DFT results

With r²SCAN, we obtain for tetragonal Co4RuAl5 intermetallic (space group P4/mmm) an elastic constant (C11) of 310 GPa, an elastic constant (C12) of 100 GPa, an elastic constant (C13) of 111 GPa, an elastic constant (C33) of 349 GPa, an elastic constant (C44) of 148 GPa and an elastic constant (C66) of 153 GPa.

With r²SCAN, we obtain for tetragonal Ti4Ni4Ge7 (titanium nickel germanide) (space group I4/mmm) a formation energy of -0.52 eV per atom.